Simulation summary

SrPtAuZn [R3m], same cell size and shape as SrPtCuZn by HISS+SOC -> near-Fermi-level density of states (DOS, window half-width ≈ 0.2 eV) 0.281 states/eV per atom
Y2Cu2In [Immm], same cell size and shape as Y2Ir2In by PBEsol -> near-Fermi-level density of states (DOS, window half-width ≈ 0.2 eV) 0.780 states/eV per atom, unscreened plasma energy averaged over polarisation directions 3.933 eV, ρ × λ (directional average) 14.41 10⁻¹⁶ Ω m²
BaNiIn [P63/mmc] by HSE03 -> near-Fermi-level density of states (DOS, window half-width ≈ 0.2 eV) 0.707 states/eV per atom
In2Ga3As3Bi2 [R3m] by HSE06 -> near-Fermi-level density of states (DOS, window half-width ≈ 0.2 eV) 0.081 states/eV per atom
Pd5In [P-6m2] by LDA -> near-Fermi-level density of states (DOS, window half-width ≈ 0.2 eV) 1.487 states/eV per atom
Pb2CuO2F2 [I4/mmm] by r2SCAN+rVV10 -> near-Fermi-level density of states (DOS, window half-width ≈ 0.2 eV) 0.121 states/eV per atom
δ-Pd2Al3 by r2SCAN-L -> near-Fermi-level density of states (DOS, window half-width ≈ 0.2 eV) 0.232 states/eV per atom
Sc2TiN3 [Immm] by PBEsol -> near-Fermi-level density of states (DOS, window half-width ≈ 0.2 eV) 0.230 states/eV per atom
ScTiCo4 [F-43m] by r2SCAN+rVV10 -> near-Fermi-level density of states (DOS, window half-width ≈ 0.2 eV) 1.032 states/eV per atom
vanadium disulfide (VS2) [R3m], -1.2% [1-100] uniaxial strain by r2SCAN+rVV10 -> near-Fermi-level density of states (DOS, window half-width ≈ 0.2 eV) 0.210 states/eV per atom, average band velocity magnitude at EF 1.471 10⁵ m/s, near-EF spin polarization -72.05 %, max. atomic spin moment ms 0.955 μ_B, strain energy Es 1.314 meV atom⁻¹, axial stress under uniaxial loading (tensile positive) -1.995 GPa
HfVGa [P4/nmm] by r2SCAN-L -> near-Fermi-level density of states (DOS, window half-width ≈ 0.2 eV) 0.837 states/eV per atom
1T-palladium ditelluride, -2.25% [0001] uniaxial strain by AM05 -> near-Fermi-level density of states (DOS, window half-width ≈ 0.2 eV) 0.497 states/eV per atom, average band velocity magnitude at EF 6.803 10⁵ m/s, strain energy Es 2.360 meV atom⁻¹, axial stress under uniaxial loading (tensile positive) -1.182 GPa
HfNb2CN2 [I4mm] by r2SCAN+D3(BJ)+SOC -> near-Fermi-level density of states (DOS, window half-width ≈ 0.2 eV) 0.281 states/eV per atom
GeSi6C [R3m] by HSE06 -> near-Fermi-level density of states (DOS, window half-width ≈ 0.2 eV) 0.022 states/eV per atom
PdNiGa [P4/nmm] by r2SCAN+rVV10 -> near-Fermi-level density of states (DOS, window half-width ≈ 0.2 eV) 0.488 states/eV per atom
Ag2TiCrS4 [P2/m], same cell size and shape as Na2TiCrS4 by SCAN -> near-Fermi-level density of states (DOS, window half-width ≈ 0.2 eV) 0.469 states/eV per atom, near-EF spin polarization 99.97 %, max. atomic spin moment ms 3.186 μ_B